Computed values

NaClO2 (space group C2/c, #15)
functional: r2SCAN
crystal density: 2.55 g/cm3
decomposition energy (negative if stable): 339 meV per atom
cohesion energy: 2.74 eV per atom
experimental value: density = 2.468 g/cm³

Li5Fe3O8 (space group R-3m)
functional: r²SCAN+U
crystal density: 3.95 g/cm3
decomposition energy (negative if stable): 27 meV per atom
electronic DOS g(EF): 0.02 per eV per atom

(H3O)KSO4 (space group P21/c, #14)
functional: r²SCAN+rVV10
crystal density: 2.38 g/cm3
decomposition energy (negative if stable): 19 meV per atom
cohesion energy: 4.02 eV per atom

NO2I (space group P21/m)
functional: r²SCAN+D4
crystal density: 3.40 g/cm3
decomposition energy (negative if stable): 139 meV per atom

cesium silver fluoride Cs3Ag3F13 (space group P1, #1)
functional: r2SCAN
crystal density: 4.30 g/cm3
decomposition energy (negative if stable): 20 meV per atom
cohesion energy: 2.98 eV per atom

potassium cadmium telluride K2Cd2Te3 (space group Cmc21, #36)
functional: r2SCAN
crystal density: 4.31 g/cm3
cohesion energy: 2.37 eV per atom

Lu2BiO4I (space group R-3m)
functional: PBE
crystal density: 8.69 g/cm3
cohesion energy: 5.41 eV per atom

PbTi2SnO6 (space group Pmm2)
functional: PBEsol
crystal density: 6.58 g/cm3

barium tin oxide Ba3SnO (space group Imma, #74)
functional: PBE
crystal density: 5.48 g/cm3
decomposition energy (negative if stable): -46 meV per atom
cohesion energy: 3.82 eV per atom
electronic DOS g(EF): 0.03 per eV per atom

scandium rhodium boride ScRh3B (space group Cm, #8), no spin
functional: r2SCAN
crystal density: 8.90 g/cm3
cohesion energy: 6.06 eV per atom
electronic DOS g(EF): 0.67 per eV per atom

CsTeF7 (space group R3, #146)
functional: r2SCAN
crystal density: 4.28 g/cm3
decomposition energy (negative if stable): -49 meV per atom
cohesion energy: 3.40 eV per atom

copper manganese sulfide CuMnS2 (space group I-42d, #122)
functional: r2SCAN
crystal density: 4.00 g/cm3
decomposition energy (negative if stable): 14 meV per atom
cohesion energy: 3.95 eV per atom
electronic DOS g(EF): 0.45 per eV per atom

Mg-V-Rh-Pd compound MgV2Rh5Pd4 (space group Pmm2, #25)
functional: r2SCAN
crystal density: 10.48 g/cm3
cohesion energy: 4.94 eV per atom
electronic DOS g(EF): 0.68 per eV per atom

potassium silver copper fluoride K2AgCuF6 (space group P21/c, #14)
functional: r²SCAN+rVV10
crystal density: 4.23 g/cm3
decomposition energy (negative if stable): -26 meV per atom
cohesion energy: 3.72 eV per atom

iron vanadium oxide FeVO3 (space group Cmcm, #63)
functional: r²SCAN+U
crystal density: 3.58 g/cm3
decomposition energy (negative if stable): 33 meV per atom

KAlO2 (potassium aluminate) (space group Pna21, #33)
functional: r2SCAN
crystal density: 2.80 g/cm3
cohesion energy: 5.34 eV per atom

SnTaO2F3 (space group P-1, #2)
functional: r²SCAN+rVV10
crystal density: 5.66 g/cm3
decomposition energy (negative if stable): 73 meV per atom
cohesion energy: 5.72 eV per atom

mercury tantalum sulfide HgTa3S6 (space group P6322, #182), no spin
functional: r2SCAN
crystal density: 5.93 g/cm3
cohesion energy: 5.24 eV per atom
electronic DOS g(EF): 0.70 per eV per atom

LaNdGeS (space group I-4m2, #119)
functional: r²SCAN+rVV10
crystal density: 5.97 g/cm3
electronic DOS g(EF): 0.207 per eV per atom

magnesium beryllium iodide MgBeI4 (space group P-42c, #112)
functional: r²SCAN+rVV10
crystal density: 4.10 g/cm3
decomposition energy (negative if stable): 45 meV per atom
cohesion energy: 2.81 eV per atom

gallium aluminum oxide GaAlO3 (space group R3c, #161)
functional: PBE
crystal density: 5.13 g/cm3
decomposition energy (negative if stable): 21 meV per atom
cohesion energy: 5.47 eV per atom

NiOsSi (space group P-62m)
functional: r2SCAN
crystal density: 12.85 g/cm3
decomposition energy (negative if stable): 44 meV per atom
cohesion energy: 6.16 eV per atom
electronic DOS g(EF): 0.66 per eV per atom

BaLaNiO4 (space group I4mm)
functional: r²SCAN+U
crystal density: 6.81 g/cm3
electronic DOS g(EF): 0.12 per eV per atom

greenockite (cadmium sulfide)
functional: r2SCAN
crystal density: 4.72 g/cm3
decomposition energy (negative if stable): -416 meV per atom
experimental value: density = 4.82 g/cm³ (greenockite, hexagonal)

As (arsenic) (space group R-3m, #166)
functional: r2SCAN
crystal density: 4.37 g/cm3
cohesion energy: 2.87 eV per atom
experimental value: As (grey, R-3m): density = 5.78 g/cm³ (293 K)

Ta2CS2 (tantalum carbosulfide) (space group P3m1, #156)
functional: r²SCAN+rVV10
crystal density: 9.14 g/cm3
decomposition energy (negative if stable): 8 meV per atom
cohesion energy: 7.20 eV per atom
electronic DOS g(EF): 0.13 per eV per atom

Mn-Ta-Al compound Mn2TaAl (space group Fm-3m, #225)
functional: r2SCAN
crystal density: 9.10 g/cm3
decomposition energy (negative if stable): 24 meV per atom
cohesion energy: 4.72 eV per atom
electronic DOS g(EF): 0.55 per eV per atom

Fe2(PO4)F3 (space group Ima2, #46)
functional: PBE
crystal density: 2.65 g/cm3
cohesion energy: 4.87 eV per atom

Cs3LiPb4 (space group P-4m2)
functional: r2SCAN
crystal density: 5.40 g/cm3
cohesion energy: 2.22 eV per atom

scandium nickel silicide Sc3Ni4Si4 (space group Immm, #71)
functional: PBE
crystal density: 5.07 g/cm3
decomposition energy (negative if stable): -4 meV per atom
cohesion energy: 5.36 eV per atom
electronic DOS g(EF): 0.53 per eV per atom

PbBi2O4Br2 (space group Cmce)
functional: r²SCAN+rVV10
crystal density: 7.58 g/cm3
decomposition energy (negative if stable): 254 meV per atom
cohesion energy: 3.46 eV per atom
electronic DOS g(EF): 0.12 per eV per atom

KNaCu2O4 (space group Cmcm)
functional: r²SCAN+rVV10
crystal density: 4.00 g/cm3
decomposition energy (negative if stable): 19 meV per atom
cohesion energy: 3.88 eV per atom